At the PBEsol level, the (1 1 0) facet of Cr₂W₆V₃ in #12 (8.5 Å thick layer) shows a surface energy per unit area of 3.58 J/m².
According to PBEsol, BiZnCoLa₂ in #123 has a cell parameter a of 5.173 Å and a length of lattice vector c of 4.666 Å.
At the LDA level, N substituting for S (site 6 of 10) in ZrTi2Sn2S10 in P3m1 (1 in 30) shows a total spin magnetic moment of the cell of 1 μ_B and a largest on-site spin moment of 0.750 μ_B.
According to r2SCAN+SOC, the (1 0 0) facet of MoWTa₆ in #139 (9.1 Å thick layer) has an E_vac − EF of 4.79 eV.
According to HSE06, Hg on the Na site (Hg_Na) (site 1 of 2) in IrLiNa₂Cl₆ in #146 (substituted fraction x = 1/8) has a theoretical maximum gap around the Fermi energy of 1.785 eV, a theoretical occupied-unoccupied gap of 1.049 eV, a total spin magnetic moment of the cell of 1 μ_B and a largest on-site spin moment of 0.465 μ_B.
At the PBEsol level, a (110) film of Pd2InAl (about 9 Å thick, with Hf for the outermost Al) shows a density of states within about 0.2 eV of the Fermi energy of 0.592 states/eV per atom.
According to LDA, Zn₄Mg₂Se₂S₃Te in #8 (remark: doubtful: it includes the strain energy of another functional's geometry) has an enthalpy of formation of -0.85 eV/atom.
According to HISS+SOC, the (100) surface of AlSb in P42/mnm (7.5 Å film) (remark: doubtful: it includes the strain energy of another functional's geometry) has a surface energy per unit area of 0.28 J/m².
According to TM, Sc on the Y site (Sc_Y) (next to 3 As and 3 Te) in Y₃AsTe₂ in #164 (substituted fraction x = 1/12) (remark: doubtful: it includes the strain energy of another functional's geometry) has a substitution energy of 0.58 eV.
At the r2SCAN level, Zn substituting for Al (next to 2 Co and 6 Ru) in Ru2CoAl3 in Fmmm (1 in 12) shows a substitution energy of 1.71 eV.
According to r2SCAN, Pt on the Ag site (Pt_Ag) (next to 10 Ag and 2 Ni) in Ag₈Ni in #139 (substituted fraction x = 1/24) has a density of states within about 0.4 eV of the Fermi energy of 0.468 states/eV per atom.
According to PBEsol, the (11-20) facet of Cd₃MgSTe₃ in #160 (4.5 Å thick layer) has a surface energy per unit area of 0.24 J/m².
At the PET-OMat-S (machine-learned potential) level, the (0 1 0) facet of Y₆PSe₃S₂ in #12 (11.8 Å thick layer) shows a surface energy per unit area of 0.79 J/m².
According to PBEsol, Ca4Bi4O8I3Br in Cm has a volume per atom of 20.7 Å3/atom.
At the PBEsol level, Si substituting for N (site 2 of 6) in In2GaAl3N6 in Pm (8.33% Si) (remark: doubtful) shows a total spin magnetic moment of the cell of 0.500 μ_B and a largest on-site spin moment of 0.124 μ_B.
According to r2SCAN+D3(BJ)-ATM, In on the Zn site (In_Zn) (site 1 of 3) in Zn₃Cd₅Se₆Te₂ in #160 (substituted fraction x = 1/9) (remark: doubtful: the moment doesn't fit the electron count, so bands are partly filled on this k-mesh) has a total spin magnetic moment of the cell of 0.556 μ_B and a largest on-site spin moment of 0.139 μ_B.
According to LDA, the (010) surface of GaAl4As2Sb3 in Cm (6.3 Å film) has a theoretical band-gap energy of 0.17 eV.
At the LDA level, the (1 0 0) facet of InMg₂SrGe in #107 (6.8 Å thick layer) shows an E_vac − EF of 3.08 eV.
According to PBEsol, neutral Zn on the Co site (Zn_Co) in Co₂ZnO₄ in #227 (cell size N_atoms = 28) has a total spin magnetic moment of the cell of 1 μ_B and a largest on-site spin moment of 0.225 μ_B.
At the HSE06 level, an ultrathin sheet of VMoSeTe₃ in #12 (2-layer stack) shows an E_vac − EF of 5.03 eV.
According to HSE06, the (1 0 0) facet of SnO₂ in #62 (9.2 Å thick layer) has a valence band maximum below the vacuum level of 7.98 eV. As measured, SnO2 (P42/mnm) has an ionisation energy of 7.9 eV.
According to PBEsol, Pt on the Ni site (Pt_Ni) in NiPdF₆ in #148 (substituted fraction x = 1/4) has a total spin magnetic moment of the cell of 4 μ_B and a largest on-site spin moment of 1.567 μ_B.
According to r2SCAN, the (100) surface of CaY2O2 in I4/mmm (3.9 Å film) has a surface energy per unit area of 0.79 J/m².
According to r2SCAN, MgRb₂I₄ in #139 has an elastic constant C44 of 3.35 GPa, a Poisson's ratio νH in the Hill approximation of 0.316, a vL (polycrystal) of 2.410 km s⁻¹, a speed of sound (shear waves, polycrystal) of 1.250 km s⁻¹ and a Debye temperature from elastic constants of 118.0 K.